Calculated properties

When Al3B3N4As2 (Cm, no. 8) is calculated with DFT (LDA), the formation energy per atom is -0.52 eV per atom. We ran DFT-PBEsol on Ga2ZnGeO6 (I4/m, no. 87) and found that its hole conductivity effective mass (directional harmonic mean) is 0.827 m₀. When NiPS3 (nickel phosphorus trisulfide) (C2/m, no. 12) is calculated with r2SCAN0, the net magnetization is 0.00 μ_B/atom. We ran WC on paraelectric lithium niobate (R-3c, no. 167) (remark: doubtful: it includes the strain energy of another functional's geometry) and found that its formation energy per atom is -2.66 eV per atom. Experimentally, LiNbO3 (R3c) has a formation enthalpy of -1338 kJ/mol.